DFT results

## NbSTe in P-6m2, no. 187
PBE+D3(BJ) results
unit-cell parameter a: 3.395 Å
c: 12.91 Å

## SiO2 in Ima2, N substituting for O (site 3 of 3), 12.5% N
PBEsol results
unit-cell parameter a: 10.07 Å
cell length b: 8.541 Å
c: 5.115 Å
average of the 2 shortest interatomic distances from the doping site: 1.701 Å
relative change in volume per atom: 1.579 %